GeTeSe [P2$_1$/c] by EV93 → computed electronic band gap 0.51 eV
CdZnSSe [Pmm2], Li substituting for Zn (site 2 of 3), 1 in 6 by DFT (r2SCAN) → substitutional energy 0.45 eV
ZrNi$_2$Ge$_2$(100) surface [I4/mmm], film thickness 3.8 Å by HSE12s → electron work function 4.42 eV
CoIr$_3$Si$_2$ [Pmc2$_1$], V$_\text{Ir}^{0}$ (next to 8 Ir and 5 Si), 24-atom host supercell, chemical potentials taken from the elemental phases by MACE-MPA-0 (machine-learned potential) → E$_{form}$ 0.81 eV